Simulation summary

With r2SCAN, we obtain for a defect pair of a boron dopant on a gallium site and an arsenic vacancy in ZB GaAs (charge +1, Cs symmetry, local vibrational mode: the highest of 3) a share of the mode's kinetic energy (on the defect's B) of 0.93, a share of the mode's kinetic energy (on an As 2.06 Å from the defect's B, the higher in share of 2 such) of 0.03, a share of the mode's kinetic energy (on an As 2.06 Å from the defect's B, the lower in share of 2 such) of 0.03 and an angle of the motion from a ⟨110⟩ direction (for the defect's B) of 0 degrees.
Calculations on a defect pair of a fluorine dopant on a sulfur site and hydrogen in an interstitial position in 2H-MoS2 (2H polytype, at the measured lattice, charge -1, Cs symmetry, local vibrational mode: the 2nd highest of 4) with r2SCAN yield a share of the mode's kinetic energy (on the defect's H) of 0.98 and an angle of the motion from the c axis (for the defect's H) of 87 degrees.
With r2SCAN, we obtain for a defect pair of nitrogen on a lattice site and tin on a lattice site in α-Ge (at the measured lattice, charge 0, C3v symmetry, local vibrational mode: the highest of 2) a share of the mode's kinetic energy (on the defect's N) of 0.92 and an angle of the motion from a ⟨111⟩ direction (for the defect's N) of 0 degrees.
Calculations on a beryllium dopant on a silicon site in 4H-SiC (4H polytype, charge -2, C3v symmetry, local vibrational mode: the 3rd highest of 3, mostly of atoms other than the defect's Be, 2-fold degenerate, in a phonon gap) with r2SCAN yield a share of the mode's kinetic energy (on a C 1.90 Å from the defect's Be, the highest in share of 3 such) of 0.23, a share of the mode's kinetic energy (on a C 1.90 Å from the defect's Be, the 2nd highest in share of 3 such) of 0.19, a share of the mode's kinetic energy (on a C 1.90 Å from the defect's Be, the 3rd highest in share of 3 such) of 0.16 and a share of the mode's kinetic energy (on the defect's Be) of 0.07.
With r2SCAN, we obtain for a defect pair of an oxygen vacancy and hydrogen in an interstitial position in orthorhombic HfO2 (space group Pca21) (charge -1, at a 4-fold site of O, C1 symmetry, local vibrational mode: the 2nd highest of 3) a share of the mode's kinetic energy (on the defect's H) of 0.98.
Calculations on a defect pair of an iron dopant on a gallium site and beryllium in an interstitial position in wurtzite GaN (space group P63mc) (charge +1, Cs symmetry, local vibrational mode: the 2nd highest of 7) with r2SCAN (remark: may lie within the host's longitudinal optical band) yield a share of the mode's kinetic energy (on the defect's Be) of 0.29, a share of the mode's kinetic energy (on an N 1.64 Å from the defect's Be, the higher in share of 2 such) of 0.25, a share of the mode's kinetic energy (on an N 1.64 Å from the defect's Be, the lower in share of 2 such) of 0.24 and an angle of the motion from the c axis (for the defect's Be) of 85 degrees.
Calculations on a defect pair of a copper dopant on a zinc site and a silicon dopant on a zinc site in wurtzite ZnO (charge +1, C1 symmetry, local vibrational mode: the highest of 6, mainly a stretch of O-Si) with r2SCAN yield a share of the mode's kinetic energy (on an O 1.63 Å from the defect's Si) of 0.55, a share of the mode's kinetic energy (on the defect's Si) of 0.42 and an angle of the motion from the c axis (for the defect's Si) of 69 degrees.
Calculations on Be on Ga's site next to a vacancy of Sb in zinc-blende GaSb (space group F-43m) (charge 0, Cs symmetry, local vibrational mode: the highest of 3) with r2SCAN yield a share of the mode's kinetic energy (on the defect's Be) of 0.95, a share of the mode's kinetic energy (on a Sb 2.42 Å from the defect's Be, the higher in share of 2 such) of 0.02, a share of the mode's kinetic energy (on a Sb 2.42 Å from the defect's Be, the lower in share of 2 such) of 0.02 and an angle of the motion from a ⟨110⟩ direction (for the defect's Be) of 4 degrees.
Calculations on a defect pair of a carbon dopant on a sulfur site and a carbon dopant on a sulfur site in 2H-WS2 (2H polytype, at the measured lattice, charge -1, D3h symmetry, local vibrational mode: the 4th highest of 5, shared by the defect's C and C) with r2SCAN yield a share of the mode's kinetic energy (on one of the defect's two C) of 0.43, a share of the mode's kinetic energy (on the other of the defect's two C) of 0.43, a share of the mode's kinetic energy (on a W 2.03 Å from the defect's C, the highest in share of 3 such) of 0.03, a share of the mode's kinetic energy (on a W 2.03 Å from the defect's C, the 2nd highest in share of 3 such) of 0.03, a share of the mode's kinetic energy (on a W 2.03 Å from the defect's C, the 3rd highest in share of 3 such) of 0.03 and an angle of the motion from the c axis (for one of the defect's two C) of 0 degrees.
With r2SCAN, we obtain for a defect pair of a cadmium dopant on an indium site and hydrogen in an interstitial position in zinc-blende InP (charge 0, C3v symmetry, local vibrational mode: the highest of 3 found about its light atoms, mainly a stretch of P-H) a share of the mode's kinetic energy (on the defect's H) of 0.97, a share of the mode's kinetic energy (on a P 1.41 Å from the defect's H) of 0.03 and an angle of the motion from a ⟨111⟩ direction (for the defect's H) of 0 degrees.
Calculations on a defect pair of an aluminum dopant on a hafnium site and a carbon dopant on an oxygen site in ordered Hf0.5Zr0.5O2 (space group Pc) (polar orthorhombic phase, Hf and Zr in alternate (001) planes, charge 0, at a 3-fold site of O, C1 symmetry, local vibrational mode: the 2nd highest of 2) with r2SCAN (remark: may lie within the host's longitudinal optical band) yield a share of the mode's kinetic energy (on an O 1.49 Å from the defect's C) of 0.27, a share of the mode's kinetic energy (on the defect's C) of 0.24, a share of the mode's kinetic energy (on an O 1.77 Å from the defect's Al) of 0.12 and a share of the mode's kinetic energy (on the defect's Al) of 0.06.
Calculations on Li on Zn's site next to interstitial H in zinc-blende ZnSe (space group F-43m) (charge 0, C3v symmetry, local vibrational mode: the 2nd highest of 3, 2-fold degenerate) with r2SCAN (remark: the cell may be too small) yield a share of the mode's kinetic energy (on the defect's Li) of 0.85 and a share of the mode's kinetic energy (on the defect's H) of 0.10.
With r2SCAN, we obtain for C on As's site next to a vacancy of As in zinc-blende AlAs (space group F-43m) (charge 0, Cs symmetry, local vibrational mode: the 3rd highest of 11 found about its light atoms, mainly a stretch of Al-C) (remark: the defect has a further local mode, which wasn't calculated) a share of the mode's kinetic energy (on the defect's C) of 0.82, a share of the mode's kinetic energy (on an Al 2.04 Å from the defect's C, the highest in share of 3 such) of 0.11, a share of the mode's kinetic energy (on an Al 1.96 Å from the defect's C) of 0.02, a share of the mode's kinetic energy (on an Al 2.04 Å from the defect's C, the 2nd highest in share of 3 such) of 0.02, a share of the mode's kinetic energy (on an Al 2.04 Å from the defect's C, the 3rd highest in share of 3 such) of 0.02 and an angle of the motion from a ⟨111⟩ direction (for the defect's C) of 4 degrees.
With r2SCAN, we obtain for Al on In's site next to N on O's site in bixbyite In2O3 (space group Ia-3) (charge 0, C1 symmetry, local vibrational mode: the highest of 3) (remark: may lie within the host's longitudinal optical band) a share of the mode's kinetic energy (on the defect's N) of 0.54, a share of the mode's kinetic energy (on an O 2.01 Å from the defect's Al) of 0.19, a share of the mode's kinetic energy (on an O 1.97 Å from the defect's Al) of 0.07, a share of the mode's kinetic energy (on an O 1.95 Å from the defect's Al) of 0.02, a share of the mode's kinetic energy (on the defect's Al) of 0.02 and an angle of the motion from a ⟨110⟩ direction (for the defect's N) of 22 degrees.
With r2SCAN, we obtain for a defect pair of a carbon dopant on a silicon site and a silicon vacancy in zinc-blende Si0.5Ge0.5 (an ordered alloy, charge +1, Cs symmetry, local vibrational mode: the 2nd highest of 3) (remark: the cell may be too small; may depend on the cell's size and k-points) a share of the mode's kinetic energy (on the defect's C) of 0.93, a share of the mode's kinetic energy (on a Ge 2.11 Å from the defect's C, the higher in share of 2 such) of 0.02, a share of the mode's kinetic energy (on a Ge 2.11 Å from the defect's C, the lower in share of 2 such) of 0.02 and an angle of the motion from a ⟨110⟩ direction (for the defect's C) of 0 degrees.
With r2SCAN, we obtain for a defect pair of a beryllium dopant on a gallium site and a fluorine dopant on an oxygen site in beta-Ga2O3 (charge 0, at a 4-fold site of Ga and a 3-fold site of O, Cs symmetry, local vibrational mode: the 2nd highest of 2) (remark: may lie within the host's longitudinal optical band) a share of the mode's kinetic energy (on the defect's Be) of 0.56, a share of the mode's kinetic energy (on an O 1.61 Å from the defect's Be) of 0.08, a share of the mode's kinetic energy (on an O 1.57 Å from the defect's Be, the higher in share of 2 such) of 0.08 and a share of the mode's kinetic energy (on an O 1.57 Å from the defect's Be, the lower in share of 2 such) of 0.07.
With r2SCAN, we obtain for a defect pair of a lithium dopant on a magnesium site and hydrogen in an interstitial position in periclase (MgO) (charge 0, Cs symmetry, local vibrational mode: the highest of 2, mainly a stretch of O-H) a share of the mode's kinetic energy (on the defect's H) of 0.94, a share of the mode's kinetic energy (on an O 0.97 Å from the defect's H) of 0.06 and an angle of the motion from a ⟨110⟩ direction (for the defect's H) of 21 degrees.
Calculations on a defect pair of a carbon interstitial and a carbon interstitial in cubic diamond (C) (charge 0, C1 symmetry, local vibrational mode: the highest of 5 found about its light atoms) with r2SCAN (remark: the defect has a further local mode, which wasn't calculated) yield a share of the mode's kinetic energy (on the defect's C with the shorter distance to its nearest C) of 0.46, a share of the mode's kinetic energy (on a C 1.28 Å from the defect's C) of 0.39, a share of the mode's kinetic energy (on a C 1.34 Å from the defect's C) of 0.10, a share of the mode's kinetic energy (on a nearby C) of 0.04 and an angle of the motion from a ⟨110⟩ direction (for the defect's C with the shorter distance to its nearest C) of 18 degrees.
Calculations on a defect pair of a phosphorus dopant on a silicon site and oxygen in an interstitial position in β-Si3N4 (space group P63/m) (charge 0, Cs symmetry, local vibrational mode: the 3rd highest of 3, mostly of atoms other than the defect's P and O, in a phonon gap) with r2SCAN yield a share of the mode's kinetic energy (on an N 1.69 Å from the defect's P, the higher in share of 2 such) of 0.28, a share of the mode's kinetic energy (on an N 1.69 Å from the defect's P, the lower in share of 2 such) of 0.27, a share of the mode's kinetic energy (on an N 1.66 Å from the defect's P) of 0.13 and a share of the mode's kinetic energy (on the defect's P) of 0.06.
With r2SCAN, we obtain for a defect pair of a phosphorus dopant on a tellurium site and a phosphorus dopant on a tellurium site in zinc-blende CdTe (charge +2, C1 symmetry, local vibrational mode: the 4th highest of 7 found about its light atoms, shared by the defect's P and P) a share of the mode's kinetic energy (on one of the defect's two P) of 0.67, a share of the mode's kinetic energy (on the other of the defect's two P) of 0.19, a share of the mode's kinetic energy (on a Cd 2.60 Å from the defect's P, the higher in share of 2 such) of 0.05, a share of the mode's kinetic energy (on a Cd 2.60 Å from the defect's P, the lower in share of 2 such) of 0.04, a share of the mode's kinetic energy (on a Cd 2.55 Å from the defect's P) of 0.03 and an angle of the motion from a ⟨110⟩ direction (for one of the defect's two P) of 8 degrees.
With r2SCAN, we obtain for Si on Y's site next to a vacancy of O in cubic Y2O3 (space group Ia-3) (charge +2, C1 symmetry, local vibrational mode: the highest of 4) a share of the mode's kinetic energy (on the defect's Si) of 0.45, a share of the mode's kinetic energy (on an O 1.68 Å from the defect's Si, the higher in share of 2 such) of 0.25, a share of the mode's kinetic energy (on an O 1.69 Å from the defect's Si) of 0.17, a share of the mode's kinetic energy (on an O 1.68 Å from the defect's Si, the lower in share of 2 such) of 0.06 and an angle of the motion from a ⟨110⟩ direction (for the defect's Si) of 22 degrees.
With r2SCAN, we obtain for a defect pair of an aluminum dopant on a silicon site and an oxygen vacancy in orthorhombic Si2N2O (space group Cmc21) (charge -1, C1 symmetry, local vibrational mode: the highest of 2, mostly of atoms other than the defect's Al, in a phonon gap) a share of the mode's kinetic energy (on an N 1.87 Å from the defect's Al) of 0.23, a share of the mode's kinetic energy (on an N 1.86 Å from the defect's Al) of 0.20, a share of the mode's kinetic energy (on an N 1.85 Å from the defect's Al) of 0.16, a share of the mode's kinetic energy (on the defect's Al) of 0.03, a share of the mode's kinetic energy (on a nearby Si, the higher in share of 2 such) of 0.03 and a share of the mode's kinetic energy (on a nearby Si, the lower in share of 2 such) of 0.02.
With r2SCAN, we obtain for a defect pair of a silicon dopant on a lanthanum site and an oxygen vacancy in hexagonal La2O3 (charge +3, at a 4-fold site of O, 6-fold site of O and a 4-fold site of O, C1 symmetry, local vibrational mode: the highest of 4) a share of the mode's kinetic energy (on the defect's Si) of 0.47, a share of the mode's kinetic energy (on an O 1.66 Å from the defect's Si, the higher in share of 2 such) of 0.27, a share of the mode's kinetic energy (on an O 1.66 Å from the defect's Si, the lower in share of 2 such) of 0.20, a share of the mode's kinetic energy (on an O 1.68 Å from the defect's Si) of 0.03 and an angle of the motion from the c axis (for the defect's Si) of 72 degrees.
Calculations on F on O's site next to interstitial H in cubic Sc2O3 (space group Ia-3) (charge -1, C1 symmetry, local vibrational mode: the highest of 3) with r2SCAN yield a share of the mode's kinetic energy (on the defect's H) of 0.98 and an angle of the motion from a ⟨111⟩ direction (for the defect's H) of 13 degrees.
With r2SCAN, we obtain for a defect pair of a carbon dopant on an arsenic site and a carbon dopant on an arsenic site in cubic BAs (charge 0, Cs symmetry, local vibrational mode: the highest of 12 found about its light atoms, mainly a stretch of B-C) (remark: the structure may be metastable in r2SCAN; further local modes may be missing) a share of the mode's kinetic energy (on the defect's C with the shorter distance to its nearest B) of 0.55, a share of the mode's kinetic energy (on a B 1.59 Å from the defect's C) of 0.42 and an angle of the motion from a ⟨111⟩ direction (for the defect's C with the shorter distance to its nearest B) of 20 degrees.
With r2SCAN, we obtain for a phosphorus dopant on a germanium site in quartz-type GeO2 (charge +1, C2 symmetry, local vibrational mode: the 9th highest of 9, in a phonon gap) a share of the mode's kinetic energy (on an O 1.54 Å from the defect's P, the highest in share of 4 such) of 0.15, a share of the mode's kinetic energy (on the defect's P) of 0.15, a share of the mode's kinetic energy (on an O 1.54 Å from the defect's P, the 2nd highest in share of 4 such) of 0.14, a share of the mode's kinetic energy (on an O 1.54 Å from the defect's P, the 3rd highest in share of 4 such) of 0.13, a share of the mode's kinetic energy (on an O 1.54 Å from the defect's P, the 4th highest in share of 4 such) of 0.11 and a share of the mode's kinetic energy (on a nearby Ge, the higher in share of 2 such) of 0.08.
With r2SCAN, we obtain for a defect pair of a nitrogen dopant on a tellurium site and a tellurium vacancy in sphalerite ZnTe (charge +1, Cs symmetry, local vibrational mode: the 5th highest of 6 found about its light atoms, mostly of atoms other than the defect's N, in a phonon gap) (remark: the structure may be metastable in r2SCAN; further local modes may be missing) a share of the mode's kinetic energy (on the defect's N) of 0.03.
Calculations on a defect pair of a hafnium dopant on an aluminum site and hydrogen in an interstitial position in theta-Al2O3 (charge 0, Cs symmetry, local vibrational mode: the 3rd highest of 3) with r2SCAN yield a share of the mode's kinetic energy (on the defect's H) of 0.97.
Calculations on a defect pair of a carbon dopant on an oxygen site and a gallium dopant on a zirconium site in monoclinic ZrO2 (charge +3, at a 3-fold site of O, C1 symmetry, local vibrational mode: the highest of 3, an asymmetric O-C-O stretch) with r2SCAN yield a share of the mode's kinetic energy (on the defect's C) of 0.68, a share of the mode's kinetic energy (on an O 1.27 Å from the defect's C, the higher in share of 2 such) of 0.18 and a share of the mode's kinetic energy (on an O 1.27 Å from the defect's C, the lower in share of 2 such) of 0.14.
With r2SCAN, we obtain for a defect pair of a boron dopant on a silicon site and silicon on the hafnium site in hafnon (HfSiO4) (charge -1, Cs symmetry, local vibrational mode: the highest of 3, mostly of atoms other than the defect's B, in a phonon gap) a share of the mode's kinetic energy (on an O 1.57 Å from the defect's B) of 0.50, a share of the mode's kinetic energy (on an O 1.53 Å from the defect's B) of 0.09, a share of the mode's kinetic energy (on a nearby Si) of 0.08, a share of the mode's kinetic energy (on the defect's B) of 0.04, a share of the mode's kinetic energy (on an O 1.45 Å from the defect's B, the higher in share of 2 such) of 0.04 and a share of the mode's kinetic energy (on an O 1.45 Å from the defect's B, the lower in share of 2 such) of 0.04.